Simulation summary

r²SCAN+rVV10 shifted to the HSE06 gap gives C13H13N (P21) a static refractive index n(0) of 1.84, an electronic contribution to the dielectric constant of 3.40, a refractive index at a wavelength of 589 nm of 1.91, a Δn(λ → ∞) of 0.462, a double refraction for 589 nm light of 0.547 and an Abbe value of 16.
r²SCAN+rVV10 shifted to the HSE06 gap gives Rb2Ga2Se3 (C2/m) a static refractive index n(0) of 2.34, an electronic contribution to the dielectric constant of 5.46, a refractive index at a wavelength of 589 nm of 2.58, a Δn(λ → ∞) of 0.022, a double refraction for 589 nm light of 0.191 and an energy at which direct absorption first reaches 1 per micrometre of 2.09 eV.
r²SCAN shifted to the HSE06 gap gives CaCN2 (P21/c) a static refractive index n(0) of 1.85, an electronic contribution to the dielectric constant of 3.41, a refractive index at a wavelength of 589 nm of 1.88, a Δn(λ → ∞) of 0.315, a double refraction for 589 nm light of 0.341 and an Abbe value of 33.
r²SCAN+rVV10 shifted to the HSE06 gap predicts that PbZrBr6 (C2/m) has a static refractive index n(0) of 2.17, an electronic contribution to the dielectric constant of 4.69, a refractive index at a wavelength of 589 nm of 2.30, a Δn(λ → ∞) of 0.171, a double refraction for 589 nm light of 0.245 and an Abbe value of 11.